Calculated properties

At the r²SCAN level, La6AlSi2 (Immm) shows a ρ × λ (worst axis) of 60.4 ×10⁻¹⁶ Ω m².
According to r²SCAN, Sc6FeSb2 (P-62m) has a ρ × λ (worst axis) of 38.3 ×10⁻¹⁶ Ω m² and a transport spin polarization of 31 %.
At the r²SCAN level, Ca2ZnSi3 (Fmmm) shows a ρ × λ (worst axis) of 43.6 ×10⁻¹⁶ Ω m².
According to r²SCAN+rVV10, Sr4As2N (I4/mmm) has a ρ × λ (worst axis) of 74.8 ×10⁻¹⁶ Ω m² and a transport spin polarization of -43 %.
According to r²SCAN, SrPd6Ga4 (P-6m2) has a ρ × λ (worst axis) of 18.9 ×10⁻¹⁶ Ω m².
At the r²SCAN level, Zr3CuC (Cmcm) shows a ρ × λ (worst axis) of 24.8 ×10⁻¹⁶ Ω m².
At the r²SCAN+rVV10 level, Bi2Sn4Se7 (C2/m) shows a ρ × λ (worst axis) of 483 ×10⁻¹⁶ Ω m².
At the r²SCAN level, Zr3TiNb3N8 (R-3m) shows a ρ × λ (worst axis) of 14.0 ×10⁻¹⁶ Ω m².
According to r²SCAN, TiSn (Pnma) has a ρ × λ (worst axis) of 56.2 ×10⁻¹⁶ Ω m².
According to r²SCAN, Zr2Ni9Al (P4/mmm) has a ρ × λ (worst axis) of 42.3 ×10⁻¹⁶ Ω m² and a transport spin polarization of 4 %.
At the r²SCAN level, SrCoGa5 (P4/mmm) shows a ρ × λ (worst axis) of 27.5 ×10⁻¹⁶ Ω m².
At the r²SCAN+rVV10 level, Ag3SnTe4 (I-42m) shows a ρ × λ (worst axis) of 31.6 ×10⁻¹⁶ Ω m².
According to r²SCAN, Cu2PtGa (Pmmn) has a ρ × λ (worst axis) of 12.9 ×10⁻¹⁶ Ω m².
According to r²SCAN, TiAl (Cmcm) has a ρ × λ (worst axis) of 18.7 ×10⁻¹⁶ Ω m².
At the r²SCAN level, La3Ru2Zn (P4/mmm) shows a ρ × λ (worst axis) of 24.5 ×10⁻¹⁶ Ω m².
According to r²SCAN, Ca2PdCu3Sb4 (P-4m2) has a ρ × λ (worst axis) of 27.0 ×10⁻¹⁶ Ω m².